First-principles data

HfZrCo2Ni2Zn2 (P-4m2) by WC => average DOS within approximately ±0.2 eV of the Fermi level 0.758 states/eV per atom